Simulation summary

Formula; System; Functional; Remark; Result
thermal ALD of Rh on Rh(111) using sequential pulses of CpRh(C2H4)2, O2 and CH3OH; doses: 10 Pa for 2 s then 100 Pa for 10 s then 100 Pa for 10 s, with 5 s purges; a mean-field microkinetic model on r2SCAN+rVV10//rev-vdW-DF2 (worse than guessing on published processes); "this model missed its lab check; depends on steps whose barriers are unknown; the model has no sink for the precursor's carbon, so any that stays limits growth; the slab's lower magnetic state isn't used; self-limited growth, with solid C favoured"; net Rh growth per cycle (200 °C) 0.84 atoms/nm²
thermal ALD of RhSi on Si-terminated MnP-type RhSi(011) (axes b < a < c) from Rh(Me-amd)(CO)2, then SiH3Cl; doses: 10 Pa for 2 s then 100 Pa for 10 s, with 5 s purges, Me-amd: N,N'-dimethylacetamidinate; a mean-field microkinetic model on r2SCAN+rVV10//rev-vdW-DF2 (worse than guessing on published processes); "this model missed its lab check; growth from the precursor alone may be false; the precursor already loosens a ligand as it lands; the model has no sink for the precursor's carbon, so any that stays limits growth; some by-products' volatility is assumed; unlimited, CVD-like growth from an endless supply of gas, with solid C favoured"; "net Rh growth per cycle (200 °C) 0.47 atoms/nm²; net Si growth per cycle (200 °C) 0.62 atoms/nm²; net Rh growth per cycle (300 °C) 30 atoms/nm²; net Si growth per cycle (300 °C) 39 atoms/nm²"